Simulation summary

[N12-SX] tetragonal O₄TaTi (space group I4₁md, No. 109): calculated E_g = 1.82 eV
[r²SCAN] Zn2TiO4 (space group Imma): volumetric mass density = 5.337 g/cm³, average nearest-neighbor distance = 1.974 Å, a-axis lattice constant = 5.882 Å, b-axis length = 5.960 Å, unit cell dimension c = 8.615 Å, average distance from the Ti site to its 6 nearest neighbors = 1.976 Å; vs measured: Zn2TiO4 (spinel, Fd-3m): density 5.33 g/cm³ (X-ray density)